DFT results

We ran RPBE on PbSnSi3CGe4 [Cm] and found that its density of states within about 0.4 eV of the Fermi level is 0.183 states/eV per atom.
We ran PBE+D3(BJ) on TiS2 [P-3m1] and found that its density of states within about 0.4 eV of the Fermi level is 0.213 states/eV per atom.
When neutral titanium on the molybdenum site (TiMo) in titanium molybdenum sulfide (TiMoS4) [P-6m2] (simulation box of 24 atoms) is calculated with PBE+D3(BJ), the density of states within about 0.4 eV of the Fermi level is 0.454 states/eV per atom.
When a carbon dopant on a nitrogen site (CN) (next to 6 Ti) in hafnium zirconium titanium nitride (HfZr2Ti2N5) [R-3m] (with 20% carbon) is calculated with revPBE, the density of states within about 0.4 eV of the Fermi level is 0.322 states/eV per atom.
We ran GFN1-xTB (tight binding) on a neutral C interstitial in CSi3 [P-4m2] (32-atom cell) and found that its density of states within about 0.4 eV of the Fermi level is 0.148 states/eV per atom.
We ran PBE on tungsten tantalum oxide (WTaO4) [P-421m] and found that its density of states within about 0.4 eV of the Fermi level is 0.381 states/eV per atom.
We ran r²SCAN on an yttrium dopant on a lanthanum site (YLa) in La-Au compound LaAu [Cmcm] (on 1 of 12 sublattice sites) and found that its density of states within about 0.4 eV of the Fermi level is 0.746 states/eV per atom.
We ran PBEsol+D3(BJ) on fcc calcium and found that its density of states within about 0.4 eV of the Fermi level is 1.143 states/eV per atom, its Drude plasma energy (mean over directions) is 3.765 eV and its resistivity times mean free path, ρλ (mean over directions) is 12.18 10⁻¹⁶ Ω m².
We ran r²SCAN on a germanium dopant on a carbon site (GeC) (site 1 of 4) in tantalum titanium carbide (Ta5TiC6) [Cmmm] (with 16.7% germanium) and found that its density of states within about 0.4 eV of the Fermi level is 0.297 states/eV per atom.
We ran PBEsol on Na2Zn2AsSb [P4mm] (remark: doubtful) and found that its density of states within about 0.4 eV of the Fermi level is 0.074 states/eV per atom.
We ran SCAN on a neutral titanium vacancy (VTi) in ordered Hf0.75Ti0.25N [I4/mmm] (simulation box of 32 atoms) and found that its density of states within about 0.4 eV of the Fermi level is 0.308 states/eV per atom.
We ran PBE on a silicon dopant on a gallium site (SiGa) in Fe-Co-Ga-Al compound FeCoGaAl [P4mm] (on 1 of 8 sublattice sites) and found that its density of states within about 0.4 eV of the Fermi level is 0.714 states/eV per atom, its spin polarisation near the Fermi level is -27.69 % and its largest spin moment on one atom is 0.483 μB.